Computed values

LiBrO3 [Pnma] | r²SCAN | formation energy from the elements: -0.63 eV per atom; vs observed: LiBrO3 (phase not stated): formation enthalpy -356.4 kJ/mol (single crystal, 298 K)
MoO₃ [R3c] | r²SCAN | mass per unit volume: 4.44 g/cm^3 | E_hull (compound itself excluded from the hull): 14 meV/atom | cohesive energy per atom: 5.59 eV per atom; vs observed: MoO3 (Pnma): density 4.7 g/cm³ (298 K); MoO3 (orthorhombic, Pnma): cohesive energy 2136 kJ/mol, or 5.535 eV per atom (atomization energy at 0 K)
Ca₃Pt₁₁B₄ [P6/mmm], no spin | r²SCAN | V/N: 15.5 Å^3/atom
cubic TlI | r²SCAN | magnetic moment: 0.00 μB per atom
LuFeF₆ [R3̄] | r²SCAN+U | magnetic moment: 0.00 μB per atom
Cs₂MnF₄ [I4/mmm] | r²SCANh | magnetic moment: 0.00 μB per atom
NiMo2O6 [Pbcn] | HSE06 | maximum on-site magnetic moment: 1.69 Bohr magnetons | magnetisation μ0M: 0.00 T
Ca₂AsF [I4̄2d] | r²SCAN | magnetic moment: 0.00 μB per atom